Simulation summary

(Zn, Si) co-doped layered hexagonal Al0.75Sc0.25N with 4.17% Zn and 4.17% Si on the cation sites, layers held flat, zero pressure, one Al32Sc12Si2Zn2N48 SQS
functional: HSE06 on r²SCAN+rVV10 geometries
remark: not checked against measurements
valence band edge relative to the wurtzite VBM, with levels aligned at the anions: 0.88 eV
CBO with respect to the wurtzite phase (anion-aligned, positive if higher than in wurtzite): -0.17 eV

a free-standing (100) film of 6 cation layers cut from polar orthorhombic (Pca21) ZrO2, polar axis c, with 1 HF taken up on each face per 26 Å² cell
functional: r²SCAN on r²SCAN+rVV10 geometries
remark: not checked against measurements; the bare film is only metastable
adsorption energy per HF relative to the bare film (negative if favorable): -2.331 eV